Simulation summary

compound, system, theory, remark, "free-surface segregation energy from a substitutional site in bulk IrAl (negative if bound), solute on the IrAl fracture surface [eV]"
Si substituting for Al at the metastable form of the coincidence interface of IrAl(110) with O-terminated α-quartz SiO2(0001), "one solute atom per 1.27 nm², with SiO2 strained 1.4% and -0.6% to fit a 10:6 surface-cell match at 0° rotation", r2SCAN, "not checked against measurements; an idealized interface, with no sites tried inside the SiO2; the partner has distorted; the clean interface may be only metastable; the host has moments that may be an artifact; the conductor would break within itself first; the fracture surfaces are metastable; the bare oxygen-rich face may have a lower form", -1.85